Calculated properties

orthorhombic NiGe, (001) surface plane, 5.7 Å thin film
functional: PET-OMAD-S (machine-learned potential)
surface formation energy: 1.44 J m⁻²

monoclinic ordered Sc0.6In0.4N in C2/m, #12, (100) surface plane, 13.8 Å thin film
functional: r²SCAN
surface formation energy: 2.61 J m⁻²

rock-salt ZnO in Fm-3m, (110) surface, 12.1 Å film
functional: PET-OMAD-S (machine-learned potential)
surface formation energy: 1.57 J m⁻²

TiMoAl6 in C2/m, (010) surface, 7.6 Å film
functional: LDA
remark: doubtful: it includes the strain energy of another functional's geometry
surface formation energy: 2.12 J m⁻²

orthorhombic CoNi2Cu in Pmm2, #25, (110) surface plane, 6.0 Å thin film
functional: EAM (force field)
surface formation energy: 1.73 J m⁻²

hexagonal ScAl2P3 in P-6m2, #187, (11-20) surface plane, 3.6 Å thin film
functional: PET-OMAD-S (machine-learned potential)
surface formation energy: 0.75 J m⁻²

tetragonal Na3AsS4 in P-421c, #114, (001) surface plane, 18.0 Å thin film
functional: PBEsol
remark: doubtful: it includes the strain energy of another functional's geometry
surface formation energy: 0.31 J m⁻²

rhombohedral ordered In0.5Ga0.5N in R-3m, #166, (11-20) surface plane, 9.4 Å thin film
functional: MACE-MPA-0+D3(BJ) (machine-learned potential)
surface formation energy: 1.70 J m⁻²

cubic CdSe in Fm-3m, #225, (001) surface plane, 17.2 Å thin film
functional: PBEsol+D3(BJ)
remark: doubtful: it includes the strain energy of another functional's geometry
surface formation energy: 0.65 J m⁻²

cubic Na2PtH6 in Fm-3m, #225, (111) surface plane, 12.5 Å thin film
functional: PBEsol
surface formation energy: 0.19 J m⁻²

NbAsP in C2/m, (100) surface, 16.1 Å film
functional: PBEsol
remark: doubtful: it includes the strain energy of another functional's geometry
surface formation energy: 1.70 J m⁻²

SnGe4Se2Te3 in Cm, (010) surface, 6.2 Å film
functional: PBEsol
surface formation energy: 0.43 J m⁻²